First-principles data

* cubic ZrRhZnIn (110) (F-43m), 9.1 Å film: DFT (PBEsol) work function Φ 4.20 eV